copper zinc indium selenide Cu2ZnIn2Se5 [Cm, monoclinic]
functional: r2SCAN
highest Gamma-point phonon wavenumber of the calculated cell: 232.1 cm^-1

Al4SeS3Cl4 [P1, triclinic]
functional: HSE06+D3
highest Gamma-point phonon wavenumber of the calculated cell: 581.0 cm^-1
mixing enthalpy with respect to C2/m AlSCl and C2/m AlSeCl: 1.644 meV atom⁻¹

Ta-Ir-Co-Al compound TaIrCoAl [R3m, rhombohedral], -1% biaxial strain in the (110) plane
functional: r2SCAN
highest Gamma-point phonon wavenumber of the calculated cell: 323.5 cm^-1
maximum local spin moment: 1.647 μB
total energy per atom referenced to zero strain: 3.917 meV atom⁻¹
mean in-plane stress σ∥ (positive = tensile): -4.474 GPa

zinc blende magnesium telluride
functional: r2SCAN
highest Gamma-point phonon wavenumber of the calculated cell: 284.2 cm^-1

A15 Mo3Ge
functional: PET-OMat-S (machine-learned potential)
highest Gamma-point phonon wavenumber of the calculated cell: 281.8 cm^-1

InGa3NP2As [Pmm2, orthorhombic]
functional: r2SCAN
highest Gamma-point phonon wavenumber of the calculated cell: 555.6 cm^-1
mixing enthalpy with respect to Pmm2 In4NP2As and Pmm2 Ga4NP2As: -28.90 meV atom⁻¹

In2AlGaP3As [Cm]
functional: GFN1-xTB (tight binding)
highest Gamma-point phonon wavenumber of the calculated cell: 389.1 cm^-1
mixing enthalpy with respect to Cmm2 In2Ga2P3As and Cmm2 In2Al2P3As: -18.35 meV atom⁻¹

Ir4SbAs3Te4 [Cm, monoclinic]
functional: MACE-MPA-0 (machine-learned potential)
highest Gamma-point phonon wavenumber of the calculated cell: 225.9 cm^-1
mixing enthalpy with respect to Pmn21 IrAsTe and Pmn21 IrSbTe: 14.38 meV atom⁻¹

ordered K0.5Rb0.5AgSe [P4mm, tetragonal]
functional: PET-MAD-S 1.6 (machine-learned potential)
highest Gamma-point phonon wavenumber of the calculated cell: 140.9 cm^-1
mixing enthalpy with respect to P4/nmm KAgSe and P4/nmm RbAgSe: 3.909 meV atom⁻¹

FeAs2O [Pmc21, orthorhombic], -3.6% uniaxial strain along [100]
functional: rVV10
highest Gamma-point phonon wavenumber of the calculated cell: 523.5 cm^-1
maximum local spin moment: 2.835 μB
total energy per atom referenced to zero strain: 8.529 meV atom⁻¹
axial stress under uniaxial loading (tensile positive): -3.930 GPa

tin disulfide (SnS2) [I-42d, tetragonal]
functional: r2SCAN
highest Gamma-point phonon wavenumber of the calculated cell: 357.2 cm^-1

La-Pt-Al compound LaPt3Al2 [P6/mmm, hexagonal]
functional: r2SCAN
highest Gamma-point phonon wavenumber of the calculated cell: 418.6 cm^-1